{"formula": "process Si(O)H(OH)(g) + e⁻ → SiO(OH)(g) + H⁺(g) + 2e⁻", "xc": "PBE0-D3(BJ)//ωB97X-D3(BJ)", "remark": "not checked against measurements", "thermochemical threshold energy at 0 K [eV]": 17.20}
{"formula": "gas-phase dissociative electron attachment e⁻ + MoCp2(OH) → MoCp2⁻ + OH", "xc": "PBE0-D3(BJ)//ωB97X-D3(BJ)", "remark": "not checked against measurements", "thermochemical threshold energy at 0 K [eV]": 2.53}
{"formula": "gas-phase dissociative ionization e⁻ + Ni(MeCp)F → NiF + MeCp⁺ + 2 e⁻", "xc": "B2GP-PLYP-D3(BJ)//ωB97X-D3(BJ)", "remark": "not checked against measurements; a ground state's spin is unsure", "thermochemical threshold energy at 0 K [eV]": 10.99}
{"formula": "gas-phase dissociative ionization e⁻ + MeSO3H → CH3SO2 + OH⁺ + 2 e⁻", "case": "parent molecule: methanesulfonic acid", "xc": "CCSD(T)//ωB97X-D3(BJ)", "remark": "not checked against measurements", "thermochemical threshold energy at 0 K [eV]": 16.72}
{"formula": "gas-phase dissociative electron attachment e⁻ + GeH2Et2 → GeH2Et⁻ + C2H5", "xc": "ωB97M-V//ωB97X-D3(BJ)", "remark": "not checked against measurements", "thermochemical threshold energy at 0 K [eV]": 1.69}
{"formula": "gas-phase ion-pair formation e⁻ + GeH3(vinyl) → GeH3⁻ + C2H3⁺ + e⁻", "xc": "B2GP-PLYP-D3(BJ)//ωB97X-D3(BJ)", "remark": "not checked against measurements", "thermochemical threshold energy at 0 K [eV]": 10.72}
{"formula": "gas-phase ion-pair formation e⁻ + HfCpF2 → HfCpF⁺ + F⁻ + e⁻", "xc": "ωB97M-V//ωB97X-D3(BJ)", "remark": "not checked against measurements", "thermochemical threshold energy at 0 K [eV]": 9.88}
{"formula": "gas-phase dissociative electron attachment e⁻ + CoCl2(NCMe) → CoCl2⁻ + MeCN", "case": "NCMe: acetonitrile", "xc": "PBE0-D3(BJ)//ωB97X-D3(BJ)", "remark": "not checked against measurements", "thermochemical threshold energy at 0 K [eV]": -1.51}
{"formula": "gas-phase dissociative ionization e⁻ + GeCl2(NCMe) → GeCl2⁺ + MeCN + 2 e⁻", "case": "NCMe: acetonitrile", "xc": "PBE0-D3(BJ)//ωB97X-D3(BJ)", "remark": "not checked against measurements", "thermochemical threshold energy at 0 K [eV]": 10.52}
{"formula": "the gas-phase dissociative ionization e⁻ + SnH2(NHMe2) → SnH2⁺ (as loosely held pieces) + HNMe2 + 2 e⁻", "xc": "r²SCAN-D4//ωB97X-D3(BJ)", "remark": "not checked against measurements", "thermochemical threshold energy at 0 K [eV]": 8.93}
{"formula": "dissociative electron attachment to gas-phase AsS yielding S⁻ and As", "xc": "CCSD(T)//ωB97X-D3(BJ)", "remark": "not checked against measurements", "thermochemical threshold energy at 0 K [eV]": 1.80}
{"formula": "process PH₂Cl(g) + e⁻ → PHCl(g) + H⁺(g) + 2e⁻", "xc": "B2GP-PLYP-D3(BJ)//ωB97X-D3(BJ)", "remark": "not checked against measurements", "thermochemical threshold energy at 0 K [eV]": 16.74}
{"formula": "gas-phase dissociative ionization e⁻ + Ni(CO)3(NMe3) → Ni(CO)3⁺ + NMe3 + 2 e⁻", "xc": "r²SCAN-D4//ωB97X-D3(BJ)", "remark": "not checked against measurements; the double hybrid and the other functionals disagree", "thermochemical threshold energy at 0 K [eV]": 9.59}
{"formula": "the gas-phase dissociative ionization e⁻ + Li(MeCp) → Li⁺ + MeCp + 2 e⁻", "xc": "ωB97M-V//ωB97X-D3(BJ)", "remark": "not checked against measurements", "thermochemical threshold energy at 0 K [eV]": 8.89}
{"formula": "gas-phase dissociative electron attachment e⁻ + SeMe(NHMe) → SeMe + NHMe⁻", "xc": "B2GP-PLYP-D3(BJ)//ωB97X-D3(BJ)", "remark": "not checked against measurements", "thermochemical threshold energy at 0 K [eV]": 1.82}
{"formula": "ion-pair production in the gas phase (e + ScF₂ → ScF⁺ + F⁻ + e)", "xc": "CCSD(T)//ωB97X-D3(BJ)", "remark": "not checked against measurements", "thermochemical threshold energy at 0 K [eV]": 9.87}
{"formula": "gas-phase dissociative ionization e⁻ + Mn(MeCp)(CO)3 → Mn(MeCp)(CO)2⁺ + CO + 2 e⁻", "xc": "B2GP-PLYP-D3(BJ)//ωB97X-D3(BJ)", "remark": "this method's mean absolute error is over its lab check's limit; the double hybrid and the other functionals disagree", "thermochemical threshold energy at 0 K [eV]": 10.20}
{"formula": "gas-phase dissociative ionization e⁻ + AlMeEt → AlEt + CH3⁺ + 2 e⁻", "xc": "r²SCAN-D4//ωB97X-D3(BJ)", "remark": "not checked against measurements", "thermochemical threshold energy at 0 K [eV]": 12.20}
{"formula": "the gas-phase dissociative ionization e⁻ + ZnMe2(OMe2) → ZnMe2⁺ + Me2O + 2 e⁻", "xc": "B2GP-PLYP-D3(BJ)//ωB97X-D3(BJ)", "remark": "not checked against measurements", "thermochemical threshold energy at 0 K [eV]": 9.16}
{"formula": "ion-pair production in the gas phase (e + WHF₃ → WF₃⁺ + H⁻ + e)", "xc": "ωB97M-V//ωB97X-D3(BJ)", "remark": "not checked against measurements; a ground state's spin is unsure; spin-contaminated", "thermochemical threshold energy at 0 K [eV]": 10.51}
{"formula": "reaction CS₂(g) + e⁻ → CS⁻(g) + S(g)", "xc": "r²SCAN-D4//ωB97X-D3(BJ)", "remark": "not checked against measurements", "thermochemical threshold energy at 0 K [eV]": 4.76}
{"formula": "the gas-phase dissociative electron attachment e⁻ + NFCl → NF⁻ + Cl", "xc": "ωB97M-V//ωB97X-D3(BJ)", "remark": "not checked against measurements", "thermochemical threshold energy at 0 K [eV]": 1.80}
{"formula": "dissociative electron attachment to gas-phase CoCl₂(NH₃) yielding Cl⁻ and CoCl(NH₃)", "xc": "PBE0-D3(BJ)//ωB97X-D3(BJ)", "remark": "not checked against measurements", "thermochemical threshold energy at 0 K [eV]": 0.18}
{"formula": "gas-phase dissociative ionization e⁻ + MoCp2F2 → MoCpF2 + Cp⁺ + 2 e⁻", "xc": "PBE0-D3(BJ)//ωB97X-D3(BJ)", "remark": "not checked against measurements; a ground state's spin is unsure", "thermochemical threshold energy at 0 K [eV]": 10.63}
{"formula": "process e⁻ + SiH(NH₂)₃ → SiH(NH₂)₂⁻ + NH₂ (DEA, gas phase)", "xc": "ωB97M-V//ωB97X-D3(BJ)", "remark": "not checked against measurements", "thermochemical threshold energy at 0 K [eV]": 3.92}
{"formula": "gas-phase dissociative electron attachment e⁻ + In(SiMe3)Cl2 → In(SiMe3)Cl⁻ + Cl", "xc": "ωB97M-V//ωB97X-D3(BJ)", "remark": "not checked against measurements", "thermochemical threshold energy at 0 K [eV]": 2.07}
{"formula": "dipolar dissociation (DD) channel e + TiH₂F₂ → F⁻ + [TiH₂F]⁺ + e (gas phase, rearranged cation)", "xc": "B2GP-PLYP-D3(BJ)//ωB97X-D3(BJ)", "remark": "not checked against measurements", "thermochemical threshold energy at 0 K [eV]": 10.20}
{"formula": "gas-phase dissociative ionization e⁻ + NiF(dmamp) → NiF⁺ + dmamp + 2 e⁻", "case": "dmamp: 1-dimethylamino-2-methyl-2-propoxo", "xc": "ωB97M-V//ωB97X-D3(BJ)", "remark": "not checked against measurements", "thermochemical threshold energy at 0 K [eV]": 13.77}
{"formula": "the gas-phase dissociative ionization e⁻ + Ta(OMe)3 → Ta(OMe)2 + OCH3⁺ (rearranged) + 2 e⁻", "xc": "ωB97M-V//ωB97X-D3(BJ)", "remark": "not checked against measurements; a ground state's spin is unsure", "thermochemical threshold energy at 0 K [eV]": 11.87}
{"formula": "reaction SeOF₂(g) + e⁻ → SeOF⁻(g) + F(g)", "xc": "B2GP-PLYP-D3(BJ)//ωB97X-D3(BJ)", "remark": "not checked against measurements", "thermochemical threshold energy at 0 K [eV]": 1.92}
{"formula": "gas-phase ion-pair formation e⁻ + MoF5(SMe) → MoF5⁻ + SMe⁺ + e⁻", "xc": "PBE0-D3(BJ)//ωB97X-D3(BJ)", "remark": "not checked against measurements", "thermochemical threshold energy at 0 K [eV]": 7.27}
{"formula": "gas-phase Cl⁺ formation via e⁻ + SbCl → Sb + Cl⁺ + 2e⁻", "xc": "PBE0-D3(BJ)//ωB97X-D3(BJ)", "remark": "not checked against measurements", "thermochemical threshold energy at 0 K [eV]": 16.15}